Computed values

Q: What does RPBE give for Ni substituting for Ti at the (011) twin boundary in C54 TiSi2 (one solute atom per 1.13 nm², with a the shortest axis and c the longest) (remark: not checked against measurements)?
A: The segregation energy from a substitutional site in bulk TiSi2 (negative if bound) (most stable site) is -0.07 eV.

Q: What does r²SCAN give for C incorporated on the Si sublattice where C54-type TiSi2(001) coherently joins O-terminated low-quartz SiO2(0001) (substituting for Si on the interface plane, one solute atom per 0.59 nm², matched at 1:1 surface cells, rotated by 0.1°, SiO2 strained by -2.9% and -3.4%, with a the shortest axis and c the longest) (remark: not checked against measurements; an idealized interface, with no sites tried inside the SiO2; the solute relaxes over 1 Å off that site)?
A: The segregation energy from a substitutional site in bulk TiSi2 (negative if bound) is -2.20 eV.